Computed values

Within r²SCAN, Y6Pt13Ga4 (space group Im-3m) is found to have an electrons per atom (filled shells, Y 4d) of 2.0, a band centre from the Fermi level (filled shells, Y 4d) of -3.26 eV, an electrons per atom (filled shells, Pt 5d) of 9.0, a band centre from the Fermi level (filled shells, Pt 5d) of -3.70 eV, an electrons per atom (filled shells, Ga 4s) of 1.2 and a band centre from the Fermi level (filled shells, Ga 4s) of -7.70 eV.

Within r²SCAN, RuSn$_4$ (space group I4/mmm) is found to have a nearest neighbours (Ru–Sn) of 2.73 Å.

LaTa$_2$N$_4$ (space group Cmcm) was studied in r²SCAN, where its permittivity at 633 nm (ε1) equals 8.0 and its permittivity at 633 nm (ε2) equals 7.1.

Rb$_3$Pa$_3$TiS$_8$ (space group R$\bar{3}$m) was studied in r2SCAN+rVV10, where its volume equals 28 Å³/atom.